Simulation summary

When Al(CH3)2I adsorbed on the Mo(321) surface is calculated with detailed balance with unit sticking on RPBE//rev-vdW-DF2 (remark: the same calculation in rev-vdW-DF2 missed its lab check on binding energies; some starts fell apart, so it may be short-lived), the log10 of the desorption rate constant in s⁻¹ at 200 °C is 0.7, the log10 of the desorption rate constant in s⁻¹ at 300 °C is 3.8 and the log10 of the desorption rate constant in s⁻¹ at 400 °C is 6.0.